Calculated properties

At the DFT-r2SCAN level, orthorhombic Li₂CdSiO₄ [#62] shows a Si–O nearest-neighbor distance of 1.63 Å, a Li–O nearest-neighbor distance of 1.92 Å and a Cd–O nearest-neighbor distance of 2.16 Å. According to r2SCAN+U+rVV10, orthorhombic K₂Cu₂Cl₅ (potassium copper chloride) [#46] has a Cu–Cl nearest-neighbor distance of 2.25 Å and a K–Cl nearest-neighbor distance of 3.01 Å.